| Crystal | Space group | Case | Functional | Remark | Result |
|---|---|---|---|---|---|
| interstitial hydrogen in amorphous indium gallium zinc oxide (In:Ga:Zn = 4:1:1) | - | number of atoms: 174, sample index: 3, Fermi level: CBM, reference: ½H2 | HISS | a learned potential made the glass; not checked against measurements | formation energy of the most favorable site in the +1 charge state -0.64 eV; most-stable-site formation energy (charge -1, only hydridic H counted at -1) 0.26 eV; minimum formation energy across sites in the -1 charge state (O–H configuration with two electrons trapped nearby) -0.28 eV |
| InGaZnO4 | P2/m, #10 | pair made of a nitrogen atom occupying an oxygen lattice site and an aluminum atom occupying a gallium lattice site (NO–AlGa), Ga and Zn ordered in rows, charge +2, spin 1/2, on the O site with 2 Ga and 2 Zn at a mean 1.99 Å, about Cs symmetry, nucleus: O with 2 Ga at 1.86 to 1.93 Å and 1 Zn at 2.06 Å, 3.09 Å from the atom with the most spin, mean of 2 alike | HSE06 | - | oxygen-17 hyperfine interaction tensor eigenvalue closest to zero -2.12 MHz; ¹⁷O A-tensor eigenvalue of intermediate magnitude -2.16 MHz; ¹⁷O HFC principal value Aii (greatest in magnitude) -7.95 MHz; core spin-polarisation contribution to A_iso(¹⁷O) 1.44 MHz |
| interstitial H in amorphous In-Ga-Zn oxide (In:Ga:Zn = 1:2:1) | - | charge -1, as a hydroxyl whose O is bonded to In at 2.26 Å, Zn at 2.34 Å, Zn at 2.42 Å, In at 2.64 Å, with the next O 2.55 Å from H | r²SCAN | a learned potential made the glass; this method's wavenumbers just missed their lab check | harmonic ν(O-H) 3649 cm⁻¹; O-H bond length 0.968 Å; q_Bader(H) 0.52 e |
| gas-phase oxidative-addition pathway from IrH(CO)3 + SiH4 to IrH2(SiH3)(CO)3 | - | - | PW6B95-D3(BJ)//ωB97X-D3(BJ) | the same calculation in ωB97M-V missed its lab check on transition metals' reaction enthalpies | ΔrH(298 K) -96.4 kJ/mol |